Calculated properties

compound & symmetry & functional & average distance from the Pb site to its 4 nearest neighbors [angstrom] \\
\hline
monoclinic PbSn5As6 & No. 8 & r²SCAN+D3(BJ) & 2.772 \\
monoclinic PbZnLiNaSe4 & No. 7 & r2SCAN meta-GGA & 2.650 \\
monoclinic PbCdCu2S2Se2 & No. 5 & r2SCAN meta-GGA & 2.661 \\
monoclinic PbSiS2Se2 & No. 5 & r2SCAN meta-GGA & 2.611 \\
monoclinic MgPbSSe & No. 12 & HSE06 hybrid DFT & 2.932 \\
monoclinic HgPb2CdS3Se & No. 6 & HSE06 hybrid DFT & 2.948 \\
monoclinic PbSbO2F & No. 11 & rVV10 & 2.484 \\
monoclinic PbSi4GeC4 & No. 8 & r2SCAN meta-GGA & 2.303 \\
Pb4Hg2Se2TeS3 & C2 & DFT (PBEsol) & 2.987 \\
PbZn3Se2Te2 & Pm & HSE06 hybrid DFT & 2.942 \\
Pb2SiGe3 & Cm & r2SCAN meta-GGA & 2.774 \\
Cu2HgPbSSe3 & Cm & r2SCAN meta-GGA & 2.702 \\
monoclinic Hg2Pb4Se4TeS & No. 8 & r2SCAN meta-GGA & 2.953 \\
monoclinic PbGeSi4 & No. 8 & r2SCAN meta-GGA & 2.654 \\
monoclinic Sn5Ge4Pb3 & No. 8 & r2SCAN meta-GGA & 2.829 \\